| compound | symmetry | system | method | density of states within about 0.4 eV of the Fermi level [states/eV per atom] |
|---|---|---|---|---|
| W-Cr compound WCr₂ | Fd-3m, No. 227 | point defect Ti_Cr, 1 out of 16 | HSE | 0.796 |
| LaIr₄Se₈ (lanthanum iridium selenide) | R-3m, No. 166 | - | optB88-vdW | 0.451 |